DFT results

* RuSbAs(110) slab (P21/c), 12.4 Å thick film: HISS+SOC (remark: doubtful) theoretical band gap 0.51 eV
* magnesium rhodium aluminum silicide (Mg2Rh4AlSi) (P4/mmm): HSE theoretical band gap 0.00 eV
* Cs2KIrF6 (Fm-3m), (110) surface, 9.6 Å film: r2SCAN+SOC theoretical band gap 2.22 eV
* Nb-Co-In compound Nb2Co2In (P4/mbm), (100) surface plane, 7.0 Å thick film: HSE theoretical band gap 0.00 eV
* Nb2NiAl3 (P63/mmc), (10-10) surface, 13.3 Å film: HSE theoretical band gap 0.00 eV
* hcp Al(10-11) slab, 19.6 Å thick film: HSE theoretical band gap 0.00 eV [lab value: bulk Al (Fm-3m): band gap = 0 eV (a metal, no gap)]
* barium nickel ruthenium germanide (BaNiRuGe2) (I-4m2): r²SCAN theoretical band gap 0.00 eV
* lithium strontium ruthenium oxide (LiSr2RuO6) (I4/m), (100) surface plane, 10.9 Å thick film: HSE (remark: doubtful) theoretical band gap 0.73 eV
* lithium copper oxide (Li5CuO4) (C2/m): N12-SX theoretical band gap 2.94 eV
* GaF3 (R-3c), (10-10) surface, 4.3 Å film: HISS (remark: doubtful: the cells may differ in a second way, such as a distortion that only some of them made, so their differences needn't come from the stated change) theoretical band gap 8.37 eV [lab value: bulk GaF3 (R-3c): band gap = 9.8 eV]
* Lu-Sn compound LuSn2 (Cmcm), (001) surface plane, 4.3 Å thick film: r2SCAN+SOC theoretical band gap 0.00 eV
* scandium indium sulfide (Sc2InS), slab model of the (11-20) surface, ~9 Å thick, indexed on the ordered crystal's axes, outermost S replaced by O: HSE theoretical band gap 0.00 eV
* Sc-Au-Ag compound ScAuAg (I4mm), (110) surface plane, 9.9 Å thick film: TM theoretical band gap 0.00 eV
* Nb-Ni compound NbNi8, slab model of the (100) surface, ≈11-Å-thick layer, film plane {110} in the underlying cubic frame, outermost Ni exchanged for Pd: HSE theoretical band gap 0.00 eV
* Ca-Cu-Al compound CaCuAl (Pnma), (100) surface plane, 14.0 Å thick film: r2SCAN+D3(BJ)-ATM theoretical band gap 0.00 eV
* scandium silver rhodium germanide (Sc3AgRh2Ge3) (Amm2): HSE theoretical band gap 0.00 eV